Simulation summary

Co3Ga2Mo (P4/mmm) was studied in DFT (r2SCAN), where its Im ε_inter at ħω = 3 eV equals 19 and its Im ε_inter at ħω = 5 eV equals 11.

Within DFT (r2SCAN), Ba2PdZn7 (P-4m2) is found to have an Im ε_inter at ħω = 3 eV of 6.6 and an Im ε_inter at ħω = 5 eV of 4.6.